Calculated properties

Crystal & Theory & Remark & Result \\
\hline
MoSeTe/WSeTe heterobilayer & r²SCAN+rVV10 with HSE06 band edges & this method failed a lab check: barrier for holes & valence band offset (WSeTe relative to MoSeTe) 0.295 eV \\
SrFI/ZrNBr heterobilayer & r²SCAN+rVV10 with HSE06 band edges & this method failed a lab check: barrier for holes & valence band offset (ZrNBr relative to SrFI) 0.189 eV \\
MgCl2 on Sb2Te3 & r²SCAN+rVV10 with HSE06 band edges & this method failed a lab check: barrier for holes & valence band offset (Sb$_{2}$Te$_{3}$ relative to MgCl$_{2}$) 4.05 eV \\
Ca(OH)$_{2}$/ZrS$_{2}$ heterobilayer & r²SCAN+rVV10 with HSE06 band edges & this method failed a lab check: barrier for holes & valence band offset (ZrS$_{2}$ relative to Ca(OH)$_{2}$) -0.747 eV \\
PbFI/HfSSe heterobilayer & r²SCAN+rVV10 with HSE06 band edges & this method failed a lab check: barrier for holes & valence band offset (HfSSe relative to PbFI) 0.788 eV \\
CaI2 on MoTeSe & r²SCAN+rVV10 with HSE06 band edges & this method failed a lab check: barrier for holes & valence band offset (MoTeSe relative to CaI$_{2}$) 1.33 eV \\
MgBr$_{2}$/ZrS$_{3}$ heterobilayer & r²SCAN+rVV10 with HSE06 band edges & this method failed a lab check: barrier for holes & valence band offset (ZrS$_{3}$ relative to MgBr$_{2}$) 1.42 eV \\
BiClTe/SnSb$_{2}$Te$_{4}$ heterobilayer & r²SCAN+rVV10 with HSE06 band edges & this method failed a lab check: barrier for holes & valence band offset (SnSb$_{2}$Te$_{4}$ relative to BiClTe) 0.956 eV \\
PtSe$_{2}$/phosphorene heterobilayer & r²SCAN+rVV10 with HSE06 band edges & this method failed a lab check: barrier for holes & valence band offset (phosphorene relative to PtSe$_{2}$) 0.415 eV \\
MoS2 on WSe2 & r²SCAN+rVV10 with HSE06 band edges & this method failed a lab check: barrier for holes & valence band offset (WSe$_{2}$ relative to MoS$_{2}$) 0.986 eV \\
BiOCl/BiITe heterobilayer & r²SCAN+rVV10 with HSE06 band edges & this method failed a lab check: barrier for holes & valence band offset (BiITe relative to BiOCl) 2.39 eV \\
LaOCl/SnS$_{2}$ heterobilayer & r²SCAN+rVV10 with HSE06 band edges & this method failed a lab check: barrier for holes & valence band offset (SnS$_{2}$ relative to LaOCl) 0.660 eV \\
MoSTe/PtSe$_{2}$ heterobilayer & r²SCAN+rVV10 with HSE06 band edges & this method failed a lab check: barrier for holes & valence band offset (PtSe$_{2}$ relative to MoSTe) -0.906 eV \\
PbFI/WSe$_{2}$ heterobilayer & r²SCAN+rVV10 with HSE06 band edges & this method failed a lab check: barrier for holes & valence band offset (WSe$_{2}$ relative to PbFI) 1.72 eV \\
HfSSe/MoSe$_{2}$ heterobilayer & r²SCAN+rVV10 with HSE06 band edges & this method failed a lab check: barrier for holes & valence band offset (MoSe$_{2}$ relative to HfSSe) 0.555 eV \\
GeI$_{2}$/ZrS$_{3}$ heterobilayer & r²SCAN+rVV10 with HSE06 band edges & this method failed a lab check: barrier for holes & valence band offset (ZrS$_{3}$ relative to GeI$_{2}$) -0.372 eV \\
SnS/ZrNI heterobilayer & r²SCAN+rVV10 with HSE06 band edges & this method failed a lab check: barrier for holes & valence band offset (ZrNI relative to SnS) -0.341 eV \\
WSTe on WSeTe & r²SCAN+rVV10 with HSE06 band edges & this method failed a lab check: barrier for holes & valence band offset (WSeTe relative to WSTe) -0.0398 eV \\
WSeTe/PtO$_{2}$ heterobilayer & r²SCAN+rVV10 with HSE06 band edges & unreliable, as it has next to no gap; this method failed a lab check: barrier for holes & valence band offset (PtO$_{2}$ relative to WSeTe) -3.22 eV \\
PtO$_{2}$/HfS$_{3}$ heterobilayer & r²SCAN+rVV10 with HSE06 band edges & this method failed a lab check: barrier for holes & valence band offset (HfS$_{3}$ relative to PtO$_{2}$) 1.58 eV \\
Bi$_{2}$Te$_{3}$/MoS$_{2}$ heterobilayer & r²SCAN+rVV10 with HSE06 band edges & this method failed a lab check: barrier for holes & valence band offset (MoS$_{2}$ relative to Bi$_{2}$Te$_{3}$) -0.556 eV \\
SnS$_{2}$/GaSe heterobilayer & r²SCAN+rVV10 with HSE06 band edges & this method failed a lab check: barrier for holes & valence band offset (GaSe relative to SnS$_{2}$) 1.02 eV \\
Mo$_{0.75}$W$_{0.25}$Te$_{2}$/WSeS heterobilayer & r²SCAN+rVV10 with HSE06 band edges & this method failed a lab check: barrier for holes & valence band offset (WSeS relative to Mo$_{0.75}$W$_{0.25}$Te$_{2}$) -0.847 eV \\
MoO$_{3}$/BiOI heterobilayer & r²SCAN+rVV10 with HSE06 band edges & unreliable, as it has next to no gap; this method failed a lab check: barrier for holes & valence band offset (BiOI relative to MoO$_{3}$) 2.30 eV \\
WTeS on PtSe2 & r²SCAN+rVV10 with HSE06 band edges & this method failed a lab check: barrier for holes & valence band offset (PtSe$_{2}$ relative to WTeS) 0.170 eV \\
GaSe/TeO$_{2}$ heterobilayer & r²SCAN+rVV10 with HSE06 band edges & this method failed a lab check: barrier for holes & valence band offset (TeO$_{2}$ relative to GaSe) -0.297 eV \\
SnSe$_{2}$/MoO$_{3}$ heterobilayer & r²SCAN+rVV10 with HSE06 band edges & unreliable, as it has next to no gap; this method failed a lab check: barrier for holes & valence band offset (MoO$_{3}$ relative to SnSe$_{2}$) -2.42 eV \\
BiOCl/In2Se3-tet heterobilayer & r²SCAN+rVV10 with HSE06 band edges & this method failed a lab check: barrier for holes & valence band offset (In$_{2}$Se$_{3}$-tet relative to BiOCl) 2.69 eV \\
HgI2 on InSe & r²SCAN+rVV10 with HSE06 band edges & this method failed a lab check: barrier for holes & valence band offset (InSe relative to HgI$_{2}$) -0.0209 eV \\
WSeTe on HfNI & r²SCAN+rVV10 with HSE06 band edges & this method failed a lab check: barrier for holes & valence band offset (HfNI relative to WSeTe) -0.566 eV \\
Mo0.5W0.5S2 on MoSeS & r²SCAN+rVV10 with HSE06 band edges & this method failed a lab check: barrier for holes & valence band offset (MoSeS relative to Mo$_{0.5}$W$_{0.5}$S$_{2}$) -0.233 eV \\
WSi$_{2}$N$_{4}$/HfSSe heterobilayer & r²SCAN+rVV10 with HSE06 band edges & this method failed a lab check: barrier for holes & valence band offset (HfSSe relative to WSi$_{2}$N$_{4}$) -0.532 eV \\